| crystal | space group | theory | result | measured |
|---|---|---|---|---|
| Ca$_2$SiS$_4$ | P2$_1$/m | r2SCAN shifted to the HSE06 gap | zero-frequency electronic refractive index 2.19; high-frequency dielectric constant 4.78; refractive index at 589 nm 2.26; birefringence in the long-wavelength limit 0.043; Δn at 589 nm 0.045; Abbe number 22 | - |
| Cs$_2$HgSeBr$_6$ | I4/mmm | r2SCAN+rVV10 shifted to the HSE06 gap | zero-frequency electronic refractive index 2.40; high-frequency dielectric constant 5.76; refractive index at 589 nm 3.08; birefringence in the long-wavelength limit 0.082; Δn at 589 nm 0.964; threshold energy for direct absorption of 1 per micrometer 1.94 eV | - |
| rhombohedral Na4ZnU3N8 | R-3m | r2SCAN shifted to the HSE06 gap | zero-frequency electronic refractive index 2.55; high-frequency dielectric constant 6.51; refractive index at 589 nm 2.75; birefringence in the long-wavelength limit 0.530; Δn at 589 nm 0.659; threshold energy for direct absorption of 1 per micrometer 2.62 eV | - |
| C$_{12}$H$_{14}$N$_4$O$_4$ | P-1 | r2SCAN+rVV10 shifted to the HSE06 gap | zero-frequency electronic refractive index 1.94; high-frequency dielectric constant 3.75; refractive index at 589 nm 2.16; birefringence in the long-wavelength limit 0.731; Δn at 589 nm 1.086; threshold energy for direct absorption of 1 per micrometer 2.56 eV | - |
| NaLiMnCl$_4$ | Imma | r2SCAN+U shifted to the HSE06 gap | zero-frequency electronic refractive index 1.67; high-frequency dielectric constant 2.79; refractive index at 589 nm 1.69; birefringence in the long-wavelength limit 0.018; Δn at 589 nm 0.019; Abbe number 45 | - |
| monoclinic LiNO2·H2O | P2_1/c, #14 | r2SCAN+rVV10 shifted to the HSE06 gap | zero-frequency electronic refractive index 1.53; high-frequency dielectric constant 2.33; refractive index at 589 nm 1.54; birefringence in the long-wavelength limit 0.267; Δn at 589 nm 0.286; Abbe number 43 | - |
| Cs$_2$Hg$_3$Se$_4$ | Ibam | r2SCAN+rVV10 shifted to the HSE06 gap | zero-frequency electronic refractive index 2.43; high-frequency dielectric constant 5.91; refractive index at 589 nm 2.66; birefringence in the long-wavelength limit 0.139; Δn at 589 nm 0.126; threshold energy for direct absorption of 1 per micrometer 2.44 eV | - |
| Tl3AgCr4O14 | C2/c | r2SCAN shifted to the HSE06 gap | zero-frequency electronic refractive index 2.29; high-frequency dielectric constant 5.22; refractive index at 589 nm 2.47; birefringence in the long-wavelength limit 0.203; Δn at 589 nm 0.339; Abbe number 7.0 | - |
| Ba3ScU2O9 | Cm | r2SCAN+U shifted to the HSE06 gap | zero-frequency electronic refractive index 2.08; high-frequency dielectric constant 4.33; refractive index at 589 nm 2.24; birefringence in the long-wavelength limit 0.036; Δn at 589 nm 0.106; threshold energy for direct absorption of 1 per micrometer 2.21 eV | - |
| Ca$_3$B$_2$N$_4$ | Pnnm | r2SCAN shifted to the HSE06 gap | zero-frequency electronic refractive index 1.98; high-frequency dielectric constant 3.91; refractive index at 589 nm 2.04; birefringence in the long-wavelength limit 0.033; Δn at 589 nm 0.037; Abbe number 24 | - |
| Li$_4$TaN$_3$ | Ibca | r2SCAN shifted to the HSE06 gap | zero-frequency electronic refractive index 2.22; high-frequency dielectric constant 4.93; refractive index at 589 nm 2.30; birefringence in the long-wavelength limit 0.119; Δn at 589 nm 0.134; Abbe number 21 | - |
| HgH$_2$S | C2/m | r2SCAN+rVV10 shifted to the HSE06 gap | zero-frequency electronic refractive index 2.48; high-frequency dielectric constant 6.14; refractive index at 589 nm 2.98; birefringence in the long-wavelength limit 0.371; Δn at 589 nm 0.875; threshold energy for direct absorption of 1 per micrometer 2.51 eV | - |
| chromatite (CaCrO$_4$) | - | r2SCAN shifted to the HSE06 gap | zero-frequency electronic refractive index 2.05; high-frequency dielectric constant 4.21; refractive index at 589 nm 2.13; birefringence in the long-wavelength limit 0.113; Δn at 589 nm 0.122; Abbe number 17 | - |
| C$_2$H$_4$CdCl$_2$N$_4$ | P2$_1$/c | r2SCAN+rVV10 shifted to the HSE06 gap | zero-frequency electronic refractive index 1.79; high-frequency dielectric constant 3.22; refractive index at 589 nm 1.82; birefringence in the long-wavelength limit 0.290; Δn at 589 nm 0.312; Abbe number 37 | - |
| Rb$_2$Cr$_2$TiSe$_6$ | C2/m | r2SCAN+rVV10 shifted to the HSE06 gap | zero-frequency electronic refractive index 2.87; high-frequency dielectric constant 8.24; refractive index at 589 nm 2.81; birefringence in the long-wavelength limit 0.599; Δn at 589 nm 0.100; threshold energy for direct absorption of 1 per micrometer 1.42 eV | - |
| AlP$_3$O$_9$ | P-3c1 | r2SCAN shifted to the HSE06 gap | zero-frequency electronic refractive index 1.55; high-frequency dielectric constant 2.40; refractive index at 589 nm 1.56; birefringence in the long-wavelength limit 0.024; Δn at 589 nm 0.025; Abbe number 91 | AlP3O9 (amorphous): refractive index = 1.531 (at 546.06 nm, melt-quenched glass) |
| Rb2ZnMnF6 | Fm-3m | r2SCAN+U shifted to the HSE06 gap | zero-frequency electronic refractive index 1.52; high-frequency dielectric constant 2.30; refractive index at 589 nm 1.53; Abbe number 81; threshold energy for direct absorption of 1 per micrometer 6.21 eV; calculated excess of the optical onset over the energy gap 1.33 eV | - |
| Rb$_6$Si$_{10}$O$_{23}$ | Amm2 | r2SCAN shifted to the HSE06 gap | zero-frequency electronic refractive index 1.53; high-frequency dielectric constant 2.33; refractive index at 589 nm 1.54; birefringence in the long-wavelength limit 0.011; Δn at 589 nm 0.011; Abbe number 75 | - |
| NaPbVF6 | P-31c | r2SCAN+U shifted to the HSE06 gap | zero-frequency electronic refractive index 1.56; high-frequency dielectric constant 2.43; refractive index at 589 nm 1.57; birefringence in the long-wavelength limit 0.006; Δn at 589 nm 0.006; Abbe number 49 | - |
| LaEuAl$_3$O$_7$ | P2$_1$ | r2SCAN shifted to the HSE06 gap | zero-frequency electronic refractive index 1.78; high-frequency dielectric constant 3.16; refractive index at 589 nm 1.85; birefringence in the long-wavelength limit 0.034; Δn at 589 nm 0.062; threshold energy for direct absorption of 1 per micrometer 2.78 eV | - |
| NaPaNp2O8 | C2 | r2SCAN shifted to the HSE06 gap | zero-frequency electronic refractive index 2.20; high-frequency dielectric constant 4.82; refractive index at 589 nm 2.26; birefringence in the long-wavelength limit 0.338; Δn at 589 nm 0.362; Abbe number 24 | - |
| FrCuS$_3$ | C2/c | r2SCAN+rVV10 shifted to the HSE06 gap | zero-frequency electronic refractive index 2.44; high-frequency dielectric constant 5.96; refractive index at 589 nm 2.76; birefringence in the long-wavelength limit 0.510; Δn at 589 nm 0.661; threshold energy for direct absorption of 1 per micrometer 2.21 eV | - |
| K$_2$NaZn$_2$H$_5$C$_4$O$_{14}$ | P2$_1$/c | r2SCAN+rVV10 shifted to the HSE06 gap | zero-frequency electronic refractive index 1.59; high-frequency dielectric constant 2.53; refractive index at 589 nm 1.60; birefringence in the long-wavelength limit 0.122; Δn at 589 nm 0.128; Abbe number 70 | - |
| Y$_2$MgPtO$_6$ | P2$_1$/c | r2SCAN shifted to the HSE06 gap | zero-frequency electronic refractive index 2.12; high-frequency dielectric constant 4.50; refractive index at 589 nm 2.17; birefringence in the long-wavelength limit 0.046; Δn at 589 nm 0.050; Abbe number 30 | - |
| NaCrSeS | R3m | r2SCAN shifted to the HSE06 gap | zero-frequency electronic refractive index 2.66; high-frequency dielectric constant 7.08; refractive index at 589 nm 3.06; birefringence in the long-wavelength limit 0.291; Δn at 589 nm 0.454; threshold energy for direct absorption of 1 per micrometer 2.39 eV | - |
| NaHfAsSe | R3m | r2SCAN shifted to the HSE06 gap | zero-frequency electronic refractive index 3.17; high-frequency dielectric constant 10.1; refractive index at 589 nm 4.73; birefringence in the long-wavelength limit 0.583; Δn at 589 nm 1.725; threshold energy for direct absorption of 1 per micrometer 1.96 eV | - |
| CaSn$_2$O$_4$ | Imma | r2SCAN shifted to the HSE06 gap | zero-frequency electronic refractive index 2.14; high-frequency dielectric constant 4.59; refractive index at 589 nm 2.30; birefringence in the long-wavelength limit 0.077; Δn at 589 nm 0.134; threshold energy for direct absorption of 1 per micrometer 2.70 eV | - |
| ordered In$_{0.2}$Al$_{0.8}$Sb | Imm2 | r2SCAN+rVV10 shifted to the HSE06 gap | zero-frequency electronic refractive index 3.22; high-frequency dielectric constant 10.3; refractive index at 589 nm 3.89; birefringence in the long-wavelength limit 0.017; Δn at 589 nm 0.029; threshold energy for direct absorption of 1 per micrometer 2.01 eV | - |
| Be$_4$H$_7$F | Pmn2$_1$ | r2SCAN shifted to the HSE06 gap | zero-frequency electronic refractive index 1.61; high-frequency dielectric constant 2.59; refractive index at 589 nm 1.63; birefringence in the long-wavelength limit 0.023; Δn at 589 nm 0.025; Abbe number 43 | - |
| MnGa$_2$I$_2$Br$_6$ | C2/m | r2SCAN+U+rVV10 shifted to the HSE06 gap | zero-frequency electronic refractive index 1.92; high-frequency dielectric constant 3.70; refractive index at 589 nm 1.98; birefringence in the long-wavelength limit 0.153; Δn at 589 nm 0.181; Abbe number 23 | - |
| YRhH6 | R-3m | r2SCAN shifted to the HSE06 gap | zero-frequency electronic refractive index 2.64; high-frequency dielectric constant 6.97; refractive index at 589 nm 2.86; birefringence in the long-wavelength limit 0.119; Δn at 589 nm 0.172; threshold energy for direct absorption of 1 per micrometer 2.96 eV | - |
| AuIrS2 | R-3m | r2SCAN shifted to the HSE06 gap | zero-frequency electronic refractive index 3.10; high-frequency dielectric constant 9.64; refractive index at 589 nm 3.47; birefringence in the long-wavelength limit 0.127; Δn at 589 nm 0.256; threshold energy for direct absorption of 1 per micrometer 2.50 eV | - |